Computed values

At the HSE12 level, ScTa3Ag4 (I4mm, no. 107) shows a volume of 18.0 Å³/atom.
At the LDA level, NiAuPb2 (P-3m1, no. 164) (-1.2% equibiaxial strain in (10-10)) shows a volume of 20.5 Å³/atom.